Calculated properties

When the reaction MoCl5 → MoCl4* + Cl* at a full inhibitor layer of ethanol (bound by EtOH → C2H5O* + ½ H2; 4.2 per nm²) on bare Pt(111) surface (surface cell area 1.67 nm², p = 10 Pa) is calculated with transition-state theory on optB88-vdW//r2SCAN+rVV10 (remark: not checked against measurements; from a constrained structure, not a true saddle; the reference layer relaxed to a lower form; with estimated vibrations), the log10 of the rate constant of the reaction from the adsorbed state in s⁻¹ (400 °C) is 10.9.
When substitutional Mg_Hf in a Mo(110)/m-HfO2(010)/Mo(110) stack with 5.6 excess O atoms per nm² (distance to the outermost electrode plane 3.2 Å, interface 1, in HfO2 (monoclinic), coordination 7 O, sheet density 9.4×10¹³ cm⁻²) is calculated with HSE06 hybrid DFT (remark: one site in one model; only its sign was checked against measurements), the shift of the electron barrier (positive if the effective work function rises) is 0.48 eV.
When the aqueous equilibrium [Sn(OH)6]²⁻ + C3H4O4 ⇌ [Sn(C3H2O4)(OH)4]²⁻ + 2 H2O (ligand, in any protonation state: malonate) is calculated with ωB97M-V/SMD//B3LYP-D4 with 12 explicit outer waters (remark: not checked against measurements, and ωB97M-V/SMD's mean absolute error on binding constants is 1.8 log units), the log10 of the equilibrium constant at 25 °C is 10.8 and the standard Gibbs energy of reaction at 25 °C is -61.4 kJ/mol.
When the band of the wag of SiH2 bonded to two Si (one mode per cell) at the reacting site after the step SiH2(g) → SiH2* (at the two atoms of one dimer (bare Si and bare Si)) on clean Si(001)-2×1 (2.4 nm² cell) is calculated with rev-vdW-DF2 (remark: the product may have lower forms), the harmonic wavenumber is 542 cm-1.